First-principles data

[HSE06] PdBrF in P21: computed smallest direct gap = 2.33 eV
[PBEsol] LiYZn4 in Cmmm: net magnetic moment μ = 0.00 μB/atom
[r2SCAN's bands fitted to HSE06's (with spin-orbit coupling)] Y2Cl3 (yttrium sesquichloride) in C2/m: HSE06+SOC band gap of the bands used (negative for band overlap) = 1.22 eV
[r2SCAN+rVV10] Na6H2TeS in Fm-3m: net magnetic moment μ = 0.00 μB/atom
[r2SCAN+rVV10] CsSrF3 (cesium strontium fluoride) in I4/mcm: density ρ = 4.39 g/cm3, decomposition energy ΔE_d (compound minus competing phases) = 20 meV/atom, cohesive energy of the solid = 4.79 eV/atom
[HSE06] Zn3(BO3)As in R3c: computed band gap = 2.58 eV
[r2SCAN] BaAl2Si2O8 (barium aluminosilicate) in R-3, temperature: 300: maximum directional lattice thermal conductivity at room temperature from the Boltzmann transport equation with r2SCAN = 8.00 W/m·K, isotope-pure κ_ph at room temperature, averaged over directions (BTE, r2SCAN) = 6.30 W/m·K, 4-phonon to total scattering rate ratio for heat-carrying modes (phonon BTE, r2SCAN, 300 K) = 9 %, cutoff MFP giving half of the total lattice thermal conductivity at room temperature by the BTE with the r2SCAN meta-GGA = 10.7 nm
[r2SCAN+rVV10] Cs2K2HgS2 in P3m1: net magnetic moment μ = 0.00 μB/atom
[r2SCAN+rVV10] LiSnSb2 in P4/mmm: solar-weighted absorptance of a planar surface = 17 %, −ε_1/ε_2 at 300 nm = 1.18
[r2SCAN+rVV10] MgPo (magnesium polonide) in F-43m: enthalpy of formation = -0.73 eV/atom
[r2SCAN, harmonic] pyrochlore Pb2Nd2O7, element: Nd: lowest zone-center optical phonon frequency from r2SCAN (imaginary modes shown as negative) = 76 cm⁻¹, r2SCAN maximum zone-center phonon frequency without the nonanalytic correction = 623 cm⁻¹, lowest r2SCAN vibrational frequency among modes that double the unit cell (negative for an imaginary mode) = 63 cm⁻¹, largest imaginary phonon frequency (r2SCAN, given as negative, 0 if none) = 0 cm⁻¹, highest r2SCAN phonon frequency = 637 cm⁻¹, average phonon frequency ⟨ω⟩ calculated with r2SCAN = 292 cm⁻¹
[r2SCAN] Cr2UO6 in P-31m: net magnetic moment μ = 0.00 μB/atom